First-principles data

monoclinic Fe2Co3Ni2 (space group C2/m) | TM (remark: doubtful: it includes the strain energy of another functional's geometry) | enthalpy of formation -0.01 eV per atom
monoclinic Ir3Se2Te4 (space group C2/m) | BLYP (remark: doubtful: it includes the strain energy of another functional's geometry) | enthalpy of formation -0.06 eV per atom
BaMg, (101)-oriented slab, ≈12-Å-thick layer | DFT (PBEsol) | workfunction 2.51 eV
tetragonal TiTaSn4 (space group I4/mcm), Zr_Ta, 1 out of 4 | DFT (PBEsol) | substitution energy -0.60 eV
tetragonal Nb4N5 (space group I4/m), (110)-oriented surface, 9.7-Å-thick slab | HSE06 hybrid DFT (remark: doubtful: it includes the strain energy of another functional's geometry) | surface formation energy 2.35 J/m^2
cubic TaNi5 (space group F-43m), Cu_Ni (16-fold site), 1 out of 20 | PBEsol+SOC | density of states within about 0.4 eV of the Fermi energy 0.812 states/eV per atom
tetragonal Ta8Cr (space group I4/mmm), (110)-oriented surface, 20.6-Å-thick slab | MACE-MPA-0 (machine-learned potential) | surface formation energy 2.30 J/m^2
HfZr2Se3Te3, Sb_Te (site 3 of 3) in a sheet, 1 out of 9 | vdW-DF3-opt2 | density of states within about 0.4 eV of the Fermi energy 0.225 states/eV per atom
GaO (space group Immm), (010) surface, 9.9 Å film | DFT (PBEsol) | surface formation energy 0.56 J/m^2
cubic Ti3AuH3 (space group Pm-3n), neutral C_i, supercell of 28 atoms | vdW-DF | density of states within about 0.4 eV of the Fermi energy 0.551 states/eV per atom
monoclinic Pd7SnPb7 (space group Pm) | r2SCAN meta-GGA | enthalpy of formation -0.28 eV per atom
Nb3CN2 (space group P21), As substituting for N (site 1 of 2), 1 in 8 | HSEsol+SOC | density of states within about 0.4 eV of the Fermi energy 0.294 states/eV per atom
tetragonal MgHfN2 (space group I41/amd), Ca_Mg, doped with 10% calcium | AM05 | calculated max. energy gap near EF 0.579 eV | calculated HOMO-LUMO gap 0.579 eV
orthorhombic Pd6AuZn2 (space group Fmmm) | DFT (PBEsol) | bulk modulus B 183 GPa
monoclinic ordered Ta0.5Nb0.5P (space group Pc), neutral V_P (next to 1 Nb and 5 Ta), supercell of 32 atoms | r2SCAN meta-GGA | mean outward displacement of first-shell atoms from the defect site 0.017 Å | maximum displacement of a host atom from its unrelaxed position 0.065 Å
trigonal TlCrVI6 (space group P312), (11-20)-oriented surface, 14.2-Å-thick slab | HISS | IP 6.40 eV